DFT (r2SCAN) predicts that a Ge dangling bond (backed by two Si and one Ge) with N in place of the Ge near the interface of SiO2 on relaxed Si0.75Ge0.25(001) (0.9 Å into the Si0.75Ge0.25 from interface 1) (remark: one site in one model; not checked against measurements) has a passivation reaction energy (negative if exothermic) exchanging atoms with N2 molecules and Ge (Fermi level at mid-gap of Si0.75Ge0.25) of -0.61 eV.